Computed values

Pd₃Cd₃Sb₂ (space group Pm, #6), biaxial ε∥ = +3%, (010) plane | SCAN | density of states at the Fermi level: 0.408 states/eV per atom
HfPtS₄ (space group P2/m, #10) | PET-MAD-S 1.6+D3(BJ) (machine-learned potential) | bulk modulus: 40 GPa